Compound; Space group; System; Theory; Remark; Result
gas-phase reaction Ti(NEt2)4 + NH3 → Ti(NH2)(NEt2)3 + HNEt2; -; -; ωB97M(2)//PBE0-D3(BJ); not checked against measurements; reaction enthalpy at 298 K 1.2 kJ/mol
gaseous AlH3(PMe3)⁺; -; doublet, in loosely held pieces, cation of: trihydrido(trimethylphosphine)aluminium; ωB97X-D3(BJ); -; "Hirshfeld charge on the Al atom 0.39 e; Hirshfeld spin population on the Al atom 0.77"
the aqueous equilibrium [PtCl2(OH)4]²⁻ + Cl⁻ + H⁺ ⇌ [PtCl3(OH)3]²⁻ + H2O; -; -; ωB97M-V/SMD//B3LYP-D4 with 12 explicit outer waters; not checked against measurements, and ωB97M-V/SMD's mean absolute error on binding constants is 1.8 log units; "log10 of the equilibrium constant at 25 °C 5.7; standard Gibbs energy of reaction at 25 °C -32.3 kJ/mol"
aluminium nitride (AlN); -; C substitutional on Al (C(Al)), charge +2, spin 1/2, about Cs symmetry, nucleus: Al with 4 N at 1.87 to 1.90 Å, 1.9 Å from the atom with the most spin; PBEsol on HSE06 geometries; the isotropic part lacks core polarization; "isotropic ²⁷Al hyperfine coupling a -21.9 MHz; axial ²⁷Al hyperfine coupling b (A∥ = a + 2b) 1.22 MHz"
reaction Rh(EtCp)(cod)* → Rh(cyclo[C(CHCH3)CHCHCHCH])(cod)* + H* on Rh(111); -; cod: 1,5-cyclooctadiene; optB88-vdW//rev-vdW-DF2; this method puts whole depositions too far uphill; reaction energy (each species adsorbed separately) -1.77 eV
8-formula-unit anatase TiO2 cell containing 2 Al_Ti and 2 F_O; -; lowest in energy of the arrangements tried, relaxed to σij = 0, P2221 space group, ideal anatase frame with a ≤ b, one domain, fixed-strain response at 0 K; GGA-PBEsol; the same calculation in r2SCAN+rVV10 missed its lab check; "lowest principal static permittivity 15.0; middle principal static permittivity 39.4; highest principal static permittivity 41.3"
BF3 adsorbed on β-Si3N4(0001) with 6.0 F and 6.0 NH per nm²; -; coverage 0.67 per nm², intact; HSE06-D3//r2SCAN+rVV10; not checked against measurements; adsorption energy (negative if bound) -0.28 eV
gaseous ZrOCl2⁺; -; doublet, cation of: dichlorooxozirconium; ωB97X-D3(BJ); -; zero-point energy 0.125 eV
bare W(110) surface versus an amorphous Si3N4 surface with 4.3 NH2 per nm² and 4.3 NH per nm²; -; initial uptake of tetrakis(tert-butoxo)hafnium with no inhibitor, precursor pressure at the surface 10 Pa; transition-state theory on r2SCAN+rVV10 (no better than guessing on published processes); "this method missed its lab check on sticking probabilities; first steps on ideal surfaces, not a film's selectivity; one patch of a glass that a learned potential made; the slab has a lower form; this approach missed its lab check on selectivity; uptake on W(110) may be too high"; "log10 of the uptake rate on W(110) over that on Si3N4 (150 °C) 0.0; log10 of the uptake rate on W(110) over that on Si3N4 (250 °C) 1.4; log10 of the uptake rate on W(110) over that on Si3N4 (350 °C) 2.8"
the gas-phase dissociation AlCl(SH) → Al(SH) + Cl; -; -; B2GP-PLYP-D3(BJ)//ωB97X-D3(BJ); not checked against measurements; bond dissociation energy at 0 K 3.30 eV
bare Ir(111); -; C atom (bonded to 2 H, O and C) of intact adsorbed EtOH, coverage 0.98 per nm²; r2SCAN+rVV10; -; "shortest bond length C-H 1.09 Å; longest bond length C-H 1.10 Å; bond length C-O 1.46 Å; bond length C-C 1.50 Å; height above the adsorbate-free surface's top heavy atom 3.1 Å"
Al3Sc; Pm-3m; free-standing 1.68 nm diameter [111] nanowire, 92 atoms per repeat, as Al69Sc23, 300 K, current along the wire, by projection on atomic spheres; r²SCAN; the k-mesh may miscount a channel; share of the ballistic conductance (on the undercoordinated atoms) 66.0 %